First-principles data

| Compound | Space group | Case | Theory | Result |
|---|---|---|---|---|
| orthorhombic CsAg2Br3 | Cmcm | S_{Br} (4-fold site), on 1 of 12 sublattice sites | DFT (PBEsol) | total spin moment m_s of the cell 0.981 Bohr magnetons; maximum site-projected spin moment 0.221 Bohr magnetons |
| tetragonal Rb2Cu2TiS4 | P42/mcm | Hf_{Ti}, on 1 of 4 sublattice sites | DFT (PBEsol) | substitution energy E_sub 0.08 eV |